{"compound": "Bi4SOSe2Cl4", "space_group": "Cm, monoclinic", "method": "r2SCAN+D3(BJ)", "ρ [g/cm3]": 6.045, "avg. NN distance rNN [Å]": 2.616, "lattice parameter a [Å]": 23.02, "b lattice parameter [Å]": 3.945, "c [Å]": 7.531, "conventional unit cell angle β [deg]": 108.0}
{"compound": "Rb2CdFCl3", "space_group": "Immm", "method": "HSE06", "Voigt–Reuss–Hill shear modulus [GPa]": 10.26, "E_Hill [GPa]": 27.02, "polycrystalline Poisson's ratio ν (Hill average)": 0.316, "aggregate compressional wave velocity VP [km s⁻¹]": 3.333, "transverse wave speed cT in a polycrystalline solid [km s⁻¹]": 1.727, "Debye temperature from elastic wave velocities [K]": 189.2}